{"formula": "SnSSe", "sg": "Pccm", "xc": "PBEsol+D3(BJ)", "formation energy from the elements [eV atom⁻¹]": -0.28}
{"formula": "BaPtGe₃", "sg": "I4mm", "xc": "r²SCAN", "electronic DOS in a window of about ±0.2 eV centered on the Fermi energy [states/eV per atom]": 0.344}
{"formula": "Mg₂AgO₆Br", "sg": "R3", "xc": "SevenNet-l3i5 (machine-learned potential)", "elastic constant C44 [GPa]": 43.52, "Poisson's ratio from the Hill-averaged bulk and shear moduli": 0.333, "longitudinal acoustic velocity (polycrystalline average) [km s⁻¹]": 6.132, "isotropic aggregate VS [km s⁻¹]": 3.069, "θD from elastic constants [K]": 457.2}
{"formula": "MgAgAs-type TiPtGe", "case": "-0.75% axial strain in the [110] direction", "xc": "GGA-PBEsol", "remark": "doubtful", "me* [mₑ]": 0.53}